First-principles data

Cl6Cs2GeMn (Fm-3m)
functional: r2SCAN+U+rVV10
mean Bader charge on cesium atoms: 0.88 e
mean Bader charge on manganese atoms: 1.46 e
mean Bader charge on germanium atoms: 1.20 e
mean Bader charge on chlorine atoms: -0.74 e

Au2Ba3Sn2 (C2/m)
functional: DFT (r2SCAN)
mean Bader charge on barium atoms: 1.26 e
mean Bader charge on gold atoms: -0.89 e
mean Bader charge on tin atoms: -1.00 e

As2Pd5Sr (Immm)
functional: DFT (r2SCAN)
mean Bader charge on strontium atoms: 1.44 e
mean Bader charge on palladium atoms: -0.24 e
mean Bader charge on arsenic atoms: -0.13 e

β-MgO4S
functional: DFT (r2SCAN)
mean Bader charge on magnesium atoms: 1.79 e
mean Bader charge on sulfur atoms: 4.13 e
mean Bader charge on oxygen atoms: -1.48 e